Crystal & Space group & Case & Functional & Remark & Result \\
\hline
Zn2BiSbO6 & No. 148 & - & LDA (VWN) & - & calculated band gap 2.18 eV \\
GeH3Cl & No. 36 & at 1 gigapascals & HSE06+D3 & - & calculated lowest direct bandgap 6.179 eV \\
Zr2Co2Ni & No. 71 & - & r2SCAN & - & lattice constant a 3.954 Å; cell length b 5.032 Å; c 7.488 Å; density 8.004 g/cm3; average nearest-neighbor distance 2.425 Å; minimum first-shell coordination distance d_min of Co 2.274 Å \\
Mg2Be2Zn3S7 & Cm & - & r2SCAN & - & density 3.078 g/cm3; average nearest-neighbor distance 2.228 Å; lattice constant a 26.80 Å; cell length b 3.734 Å; c 5.362 Å; lattice angle β of the conventional cell 101.5 deg \\
Pt2CoRu5Al8 & No. 139 & +2% equibiaxial strain in (100) & CHGNet 0.3.0 (machine-learned potential) & - & total energy per atom referenced to zero strain 6.754 meV/atom; mean biaxial stress (tension positive) 3.838 GPa \\
ordered LaAl0.75In0.25 & No. 12 & - & r2SCAN & - & average In-site bond length (4 nearest neighbors) 2.894 Å \\
Ag2HgSiS3Se & Cm & - & HSE06 & doubtful: it includes the strain energy of another functional's geometry & heat of formation -0.39 eV per atom \\
Bi6Se4S2Te3 & No. 2 & - & r2SCAN+D3(BJ) & - & heat of formation -0.35 eV per atom \\
ordered Zr0.8Ti0.2Mg & No. 123 & +2% equibiaxial strain in (001) & HSE06 & - & electronic DOS in a window of about ±0.2 eV centered on the Fermi energy 0.395 states/eV per atom \\
Ca4Zr3O10 & No. 139 & at 4 gigapascals & HSE06 & - & calculated band gap 4.76 eV \\
Zr6In2N & No. 123 & +1% axial strain in the [110] direction & BEEF-vdW & - & electronic DOS in a window of about ±0.2 eV centered on the Fermi energy 1.025 states/eV per atom \\
Pb5C2Ge3 & No. 160 & - & PET-OMAD-S (machine-learned potential) & - & heat of formation 0.90 eV per atom \\